First-principles data

1. Mn5Ir (space group Cmmm): r²SCAN Ir-site V_zz -6.61 ×10²¹ V/m², (V_xx − V_yy)/V_zz at the Ir site 0.17, magnitude of C_Q(Ir) 130 MHz, highest nuclear quadrupole resonance frequency of iridium 65.5 MHz